Calculated properties

- RbLiReCl6 [#163]: r²SCAN+rVV10 volume 28 Å³/atom
- La2Zn2Si [#12]: DFT (r2SCAN) unscreened plasma energy of free electrons 2.28 eV, least unscreened plasma energy over polarisations 2.02 eV, lowest plasmon 12.55 eV, sunlight absorbed by an opaque piece 47 %, daylight through a 10 nm film 26 %, width of hyperbolic range 0.00 eV
- K2Li3GaO4 [#14]: DFT (r2SCAN) energy of formation -2.0 eV/atom
- FeRh3Ir4 [#12]: DFT (r2SCAN) resistivity times mean free path along worst axis 13.2 ×10⁻¹⁶ Ω m²
- K2CdPb [#63]: DFT (r2SCAN) nearest neighbours (Cd–Pb) 2.86 Å, nearest neighbours (K–Pb) 3.76 Å
- ErZn2 [#74]: DFT (r2SCAN) interband ε2 (3 eV) 8.0, interband ε2 (5 eV) 8.8
- TaNb2Ir [P42/mmc]: DFT (r2SCAN) plasma frequency 4.04 eV, rms Fermi velocity 4.86 ×10⁵ m/s, resistivity times mean free path 15.4 ×10⁻¹⁶ Ω m², lowest plasma frequency 4.03 eV, highest plasma frequency 4.05 eV, resistivity times mean free path along best axis 15.1 ×10⁻¹⁶ Ω m²
- La6ZnSe5 [#12]: r²SCAN+rVV10 interband ε2 (3 eV) 4.4, interband ε2 (5 eV) 7.0
- LaZn5Ga7 [#44]: DFT (r2SCAN) resistivity times mean free path along worst axis 12.3 ×10⁻¹⁶ Ω m²
- Hf2TaC2 [#15]: DFT (r2SCAN) field gradient Vzz (Ta) -22.8 ×10²¹ V/m², field gradient's asymmetry (Ta) 0.60, quadrupole coupling size (Ta) 1750 MHz, highest NQR line (Ta) 361 MHz, field gradient Vzz (C) 0.42 ×10²¹ V/m², field gradient's asymmetry (C) 0.53
- Fe2Pt6Au [#12]: DFT (r2SCAN) energy of formation -0.2 eV/atom
- Ca5Ni4 [#12]: DFT (r2SCAN) energy of formation 0.0 eV/atom